1. Gd4PrCo6Hg11 (space group Cmmm, orthorhombic): PBE+U a-axis lattice constant 14.51 Å, b-axis lattice constant 14.78 Å, cell length c 4.352 Å
2. Pb5S3Se2 (space group R-3m): PBEsol a-axis lattice constant 4.226 Å, cell length c 51.74 Å, ρ 8.031 g/cc, ⟨d_NN⟩ 2.979 Å, d_min(Se–first shell) 3.033 Å, maximum distance from Se to its first-shell neighbors 3.036 Å